Simulation summary

amorphous SiOₓ with x = 1.75 (modelled as Si40O70), reaction Si-O + HF → Si-F + H-O of one molecule with one Si-O bond, at one 1.62 Å bond picked as typical, with the attacked Si bonded to 4 O, and the leaving O to 2 Si at an angle of 135° to the bond by rev-vdW-DF2 on r²SCAN+rVV10 geometries (remark: barely checked against measurements; the glass is a bond-switching model; probably about 0.2 eV too low, to judge by coupled cluster on molecules; the attacked bond doesn't fully break; a higher saddle may lie on the way) => transition-state energy (relative to the free gas and the empty glass) 1.02 eV, activation barrier (from the molecule's lowest state beside the bond) 1.43 eV
the reaction Al(C2H5)(acac)* → Al(C2H5)* + acac* on Al/Rh-terminated RhAl(110), acac: acetylacetonate by optB88-vdW//rev-vdW-DF2 (remark: the same calculation in rev-vdW-DF2 missed its lab check; the surface itself rearranges; DFT didn't follow the whole path) => activation barrier from the adsorbed reactant 1.10 eV
(111) face of germanium capped with chlorine atoms, reaction GeH2(g) + Cl* → GeH2Cl* (insertion in a surface bond) at a surface Ge atom, 1.25 nm² supercell by HSE06-D3(BJ)//r²SCAN+rVV10 with a ωB97M-V cluster correction (remark: not checked against measurements; other bonds change too) => adsorption energy before reaction (negative if bound) -0.65 eV, reaction energy (from the separated reactants to the product) -2.13 eV
single In atom on suspended single-layer 1T-PtSe2 with one V_Se in the top face, adsorption from the upper side, 47 sheet atoms per supercell by HSE06+rVV10 on r²SCAN+rVV10 geometries => highest filled level relative to the vacuum (on the atom's side) -5.55 eV, lowest empty level relative to the vacuum (on the atom's side) -4.64 eV
*Co(PF3) → *Co + *PF3 on CoSi(100), Co/Si-terminated by optB88-vdW//rev-vdW-DF2 (remark: this method puts whole depositions too far uphill) => reaction energy (each species adsorbed separately) 0.01 eV
bulk solid MgF2 (space group P42/mnm), etch reaction MgF2(s) + HI(g) → MgFI(g) + HF(g) by rev-vdW-DF2//r²SCAN+rVV10 (remark: only r2SCAN+rVV10 has a lab check's verdict) => overall reaction energy per atom removed 3.63 eV
CH3C(CH2)C(CH2)CH2 adsorbed on the Ru(10-15) surface by rev-vdW-DF2 (remark: this method missed its lab check) => formation energy (against CH4(g) and H2(g)) 3.07 eV
gas-phase elimination of atomic chlorine from MoCl2(CO)3⁺ yielding MoCl(CO)3⁺ by ωB97M-V//ωB97X-D3(BJ) (remark: not checked against measurements) => dissociation energy at 0 K 3.20 eV
2H-WS2 (P63/mmc) with As on 1.56% of the S sites (5.7×10²⁰ cm⁻³), bulk layered crystal, periodic array of neutral dopants, at the undoped r2SCAN+rVV10 lattice, no spin-orbit coupling by LAK on r²SCAN+rVV10 geometries (remark: not checked against measurements) => band velocity relative to the undoped band's (corrected for the array's band folding, at the Fermi surface) 0.96, spectral weight kept by the unfolded band (at the Fermi surface) 88 %, share of the band on As (at the Fermi surface) 2.8 %, share of the band on the replaced atom before doping (at the Fermi surface) 0.5 %
corundum (aluminum oxide), Ru(i) diffusion, path: the lowest for long-range travel within one plane, charge +1 by DFT-HSE06 (remark: a rival form or path lies close; the supercell may bias an open shell's anisotropy; not checked against measurements) => lowest principal value of the saddle's elastic dipole less the ground state's orientation average (positive if it expands the crystal) -2.1 eV, middle principal value of the saddle's elastic dipole less the ground state's orientation average (positive if it expands the crystal) 6.0 eV, highest principal value of the saddle's elastic dipole less the ground state's orientation average (positive if it expands the crystal) 15.0 eV
aqueous cleavage of the Si-Si bond of SiH(OH)-SiH2 in the ring SiH(OH)(SiH2)4 (a cluster model of amorphous silicon) by water, in neat water with 3 additional explicit waters, direct route without adduct formation by B3LYP-D4/C-PCM (remark: this method missed its lab check) => Gibbs energy rise at 25 °C (between the two points that set ωB97M-V's barrier) 99.4 kJ/mol
gas-phase dissociative electron attachment e⁻ + InEtCl → InEt⁻ + Cl by PBE0-D3(BJ)//ωB97X-D3(BJ) (remark: not checked against measurements) => thermochemical threshold energy at 0 K 2.69 eV
reaction Si3H8* → SiH3SiH2* + SiH3* on Mo/Si-terminated tetragonal MoSi2(110) by r²SCAN+rVV10//rev-vdW-DF2 (remark: the same calculation in rev-vdW-DF2 missed its lab check; it probably has a faster way to split) => energy of the transition state relative to the gas-phase reactant -3.27 eV
gas-phase dissociative electron attachment e⁻ + GeCpMe3 → GeCpMe2⁻ (rearranged) + CH3 by B2GP-PLYP-D3(BJ)//ωB97X-D3(BJ) (remark: not checked against measurements) => thermochemical threshold energy at 0 K 1.64 eV
surface reaction cyclo[CH(O)CHCHCHCHCH](ads) → C6H6(ads) + O(ads) on Ir(111) by r²SCAN+rVV10//rev-vdW-DF2 (remark: not checked against measurements) => reaction energy (each species adsorbed separately) -0.53 eV
gas-phase dissociative electron attachment e⁻ + P(NMe2)2 → P(NMe2)⁻ + NMe2 by r²SCAN-D4//ωB97X-D3(BJ) (remark: not checked against measurements) => thermochemical threshold energy at 0 K 1.95 eV
SiCl3N(C(CH3)(NCH3))(CH3) adsorbed on Ru/Si-terminated CsCl-type RuSi(110) by rev-vdW-DF2 (remark: an adsorbed state has a lower form, perhaps behind a barrier; a lower, chelated state may have been missed) => zero-point energy change on adsorption 0.02 eV, net Bader charge on the adsorbate 0.03 e, work function change on adsorption (one adsorbate per 1.7 nm²) -0.89 eV, highest harmonic wavenumber of the adsorbate 3026 cm-1
gaseous PdF3, name: palladium trifluoride by B2GP-PLYP-D3(BJ)//ωB97X-D3(BJ) (remark: not checked against measurements; spin-contaminated) => anion vertical detachment energy 5.29 eV
amorphous indium gallium zinc oxide with an atomic ratio of In:Ga:Zn = 2:2:1, O atom (bonded to 2 In and 1 Ga at 1.84 to 2.13 Å), non-defective cell, melt-quench realization 3 by LAK on r²SCAN geometries (remark: such values missed their lab check; a learned potential made the glass) => quadrupole coupling C_Q of ¹⁷O 3.47 MHz
amorphous indium gallium zinc oxide with an atomic ratio of In:Ga:Zn = 2:3:1, In atom (with a share of the trapped electrons; neighbours O at 2.12, 2.14, 2.17 and 2.22 Å; nearest metal Ga at 2.75 Å; 3.86 Å from the defect) at interstitial H (charge -1; as a hydroxyl; nearest metals Ga at 2.5 Å, Ga at 2.7 Å, In at 2.8 Å, In at 3.0 Å and Ga at 3.2 Å) by DFT-r2SCAN (remark: such values missed their lab check, which had only other elements; a learned potential made the glass; it may ionize in a larger cell; metals trap two of the electrons, and in HSE06 such forms are almost never as stable as charge +1; the sign means little, as η is near 1) => quadrupole coupling C_Q of ¹¹⁵In 213 MHz, field-gradient asymmetry η 0.89
Cl-terminated m-HfO2(-111) (9.2 Cl nm⁻²), top Hf atom (originally bonded to 4 O and 3 Cl) carrying 1 CH3 (the surface has 1 Cl fewer), 1.31 nm² supercell by r²SCAN+rVV10 (remark: includes the strain of a crowded layer) => Bader charge of the Hf atom 2.40 e, total Bader charge of the ligands -0.46 e, outward displacement of the Hf atom 2.89 Å, length of the Hf atom's shortest bond to the surface 2.40 Å, number of the Hf atom's remaining bonds to the surface 4
H interstitial near the m-ZrO2(001)/a-SiO2 interface, in m-ZrO2, 4.7 Å from interface 1, coordinated to 1 O for q = +1 and 3 Zr for q = -1 by DFT-HSE06 (remark: one site in one model; a metastable level; the H stays a proton, with its electrons on the stack's own atoms; this method missed its lab check) => transition level above valence band of monoclinic ZrO2 (+1/0) 4.93 eV, transition level below conduction band of monoclinic ZrO2 (+1/0) 0.28 eV, transition level above valence band of amorphous SiO2 (+1/0) 5.48 eV, transition level below conduction band of amorphous SiO2 (+1/0) 1.99 eV, transition level above valence band of monoclinic ZrO2 (0/-1) 3.03 eV, transition level below conduction band of monoclinic ZrO2 (0/-1) 2.18 eV
copper (Cu) (space group Fm-3m), substitutional Li solute on the Cu site at a coherent (111) twin boundary by DFT-r2SCAN (remark: not checked against measurements) => segregation energy (on the site nearest the fault plane, negative if bound) -0.014 eV
Mg/Ta co-substituted AlN in the layered hexagonal phase, kept flat, with cation-site fractions of 25% and 12.5%, respectively, Al30Mg12Ta6N48 SQS supercell, one configuration, coherent with wurtzite (0001) at +1% biaxial strain by r²SCAN+rVV10 (remark: not checked against measurements) => lattice constant a 3.250 Å, lattice constant c 4.416 Å